Calculated properties

| compound | case | functional | remark | result |
|---|---|---|---|---|
| α-cristobalite SiO$_2$(101) with single silanols (one OH per surface Si) at 4.9 per nm² | reaction O-HfCl3* + iPrOH → O-HfCl2(OiPr)* + HCl (co-reactant's ligand exchange; following O-H* + HfCl4 → O-HfCl3* + HCl; the grafted Hf is bonded to one O and one OH of the surface), surface cell area 1.63 nm² | transition-state theory on HSE06-D3(BJ)//r2SCAN+rVV10 | r2SCAN+rVV10 missed its lab check on barriers; the products lie above the transition state | log10 of the rate constant of crossing the barrier in s⁻¹ (from the adsorbed state, 400 °C) 6.5 |
| Si(111) with one H on each top Si atom | etch step (*Si)GeHCl2 → *SiCl + GeHCl(g) (GeHCl leaving), surface unit cell of 1.15 nm² | transition-state theory on ωB97M-V//r2SCAN+rVV10 | r2SCAN+rVV10 missed its lab check on barriers; the products lie above the transition state | log10 of the rate constant of crossing the barrier in s⁻¹ (25 °C) -10.3; log10 of the rate constant of crossing the barrier in s⁻¹ (250 °C) -0.3; log10 of the rate constant of crossing the barrier in s⁻¹ (600 °C) 5.0 |
| Si$_{0.5}$Ge$_{0.5}$(100)-(2×1) with one F per dimer atom | etch step (*Ge)2GeF2 → the surface without it + GeF2(g) (GeF2 leaving; once the site has reacted with 1 F2), surface unit cell of 1.22 nm² | transition-state theory on r2SCAN+rVV10 | this method missed its lab check on barriers; one random arrangement of the alloy; the products lie above the transition state | log10 of the rate constant of crossing the barrier in s⁻¹ (25 °C) -11.6; log10 of the rate constant of crossing the barrier in s⁻¹ (250 °C) -0.4; log10 of the rate constant of crossing the barrier in s⁻¹ (600 °C) 5.5 |